Simulation summary

crystal, space group, case, method, electron affinity χ [eV]
RaBe2P2(100) surface, #139, film thickness 5.6 Å, r2SCAN, 3.59
Cs2PbZn2S4(010) surface, #12, film thickness 4.0 Å, PBEsol, 2.29
SrYCuSe3(010) surface, #11, film thickness 8.1 Å, mTASK, 1.91
GaAl2Te3, #12, "two-dimensional structure, 1 monolayer", r2SCAN+rVV10, 3.20
Ag2CdSiS3Se(010) surface, #8, film thickness 15.7 Å, PBEsol, 4.64
KTlO2, R-3m, "(11-20) surface, 5.2 Å film", mBEEF, 2.99
K2NaScF6, -, "film, in (100) orientation,, ca. 12 Å thick, outermost fluorine exchanged for bromine", HISS, 2.79
Sr3GeO, Pnma, "(001) surface, 10.6 Å film", HSE06, 1.62
wurtzite-derived zinc titanium nitride(010) surface, -, film thickness 6.5 Å, r2SCAN+rVV10, 2.58
Ag2HgSI2(100) surface, #36, film thickness 13.6 Å, r2SCAN+rVV10, 4.22
chalcopyrite zinc tin nitride(110) surface, -, film thickness 10.0 Å, PBEsol, 5.00
B2PSb(11-20) surface, #160, film thickness 6.9 Å, LAK, 4.57
Hf2ZrS4Te2, #12, "two-dimensional structure, 2 monolayers", SCAN+rVV10, 5.02
SnGeBi4Te8, -, "Sb replacing Bi (site 1 of 2) in a sheet, 12.5% Sb doping", r2SCAN, 4.21
germanium dioxide(110) surface, #12, film thickness 11.3 Å, r2SCAN+rVV10, 5.14
Ge2O3, -, "neutral Ge-site vacancy (3-fold site) in a sheet, 30-atom supercell", LDA, 2.89
Mg2ZrO4(010) surface, #12, film thickness 6.6 Å, optB86b-vdW, 2.34
MgBe2P2(11-20) surface, #164, film thickness 12.7 Å, PBEsol, 3.95
LiGaPb2O6(10-10) surface, #162, film thickness 4.7 Å, PBEsol, 5.71
Mg2TaN3(010) surface, #12, film thickness 13.9 Å, optPBE-vdW, 4.44
Sr2Zn3O5, -, "film, in (010) orientation,, ca. 8 Å thick, in the ordered crystal's own setting, outermost Zn sites occupied by Mg", PBEsol, 2.47
RuInI6, #5, "two-dimensional structure, 1 monolayer", N12-SX, 5.12
Cs2ZnSnTe4(100) surface, #121, film thickness 13.5 Å, HSE06, 3.65
V2TiO5(001) surface, #63, film thickness 14.6 Å, HSE12, 2.66